Simulation summary

* monoclinic Mo4S4SeTe3 in Pm, No. 6, neutral Se-on-Te antisite (site 3 of 3), 24-atom supercell, referenced to the pure elements: r2SCAN (remark: doubtful: it includes the strain energy of another functional's geometry) formation energy E_f -0.76 eV
* C15 Pd2Ca in Fd-3m, No. 227, neutral Pd vacancy, supercell of 24 atoms, under palladium-rich conditions: PBEsol formation energy E_f 1.89 eV
* Be5Pd in Cm, neutral C interstitial, under -0.5% of biaxial strain in the (110) plane, 36-atom cell, Pd-rich: PET-OMat-S (machine-learned potential) formation energy E_f 3.05 eV
* ScCdInO4 in R3m, neutral Cd vacancy, 28-atom cell, from the pure elements: PBEsol formation energy E_f 5.34 eV
* Ni4InSb in P-6m2, neutral In-on-Sb antisite, 36-atom cell, from the pure elements: PET-OMat-S (machine-learned potential) formation energy E_f 0.21 eV
* tetragonal SnPbO2 in P4mm, No. 99, neutral Sn vacancy, 32-atom supercell, referenced to the pure elements: rev-vdW-DF2 formation energy E_f 3.40 eV
* rhombohedral B6As in R-3m, No. 166, neutral B-on-As antisite, supercell of 28 atoms, under arsenic-rich conditions: PET-OMat-S+D3(BJ) (machine-learned potential) formation energy E_f 2.86 eV
* triclinic ordered MoTe0.75S1.25 in P1, No. 1, neutral Te-on-S antisite (site 5 of 5), 24-atom supercell, referenced to the pure elements: PBE+D3(BJ) formation energy E_f 1.15 eV
* rhombohedral AlGaSc2O6 in R3, No. 146, neutral O vacancy (site 2 of 2), 40-atom supercell, referenced to the pure elements: MACE-MPA-0 (machine-learned potential) formation energy E_f 5.84 eV
* Hf2SeTe3 in P3m1, neutral Te vacancy (site 3 of 3), 24-atom cell, from the pure elements: PBE+D3(BJ) formation energy E_f 1.32 eV
* hexagonal Ti5Ge3 in P63/mcm, No. 193, neutral Ge-on-Ti antisite (8-fold site), supercell of 32 atoms, under titanium-rich conditions: PET-OMAD-S (machine-learned potential) formation energy E_f 3.93 eV
* tetragonal Mo2W2Nb in I4mm, No. 107, neutral Nb vacancy, 25-atom supercell, referenced to the pure elements: PBE formation energy E_f 4.39 eV
* rhombohedral MoW6Ta in R-3m, No. 166, neutral Mo vacancy, 32-atom supercell, referenced to the pure elements: BLYP (remark: doubtful: it includes the strain energy of another functional's geometry) formation energy E_f 2.77 eV
* rhombohedral Ni in R-3m, No. 166, neutral Ni vacancy, 27-atom supercell at +1.6% equibiaxial strain parallel to (111), pure elements as reservoirs: PBE formation energy E_f 1.62 eV; vs measured: Ni (Fm-3m): vacancy formation energy = 1.6 eV (monovacancy formation enthalpy, quenching)
* monoclinic Sn2Si4C5Ge in Pm, No. 6, neutral C-on-Sn antisite (4-fold site), 24-atom supercell, referenced to the pure elements: PBEsol formation energy E_f 1.99 eV
* Al2O3 in R3m, neutral O vacancy (site 1 of 3), 35-atom cell, O-rich: SevenNet-0 (machine-learned potential) formation energy E_f 5.92 eV